- RaInO6I (space group P312): r2SCAN+D4 softest optical mode frequency at q = 0 (negative if unstable) 80.07 cm-1, mean high-frequency relative permittivity 3.201, polarization-averaged long-wavelength refractive index 1.789
- Sn2Si3Ge5 (space group #160): LDA softest optical mode frequency at q = 0 (negative if unstable) 39.99 cm-1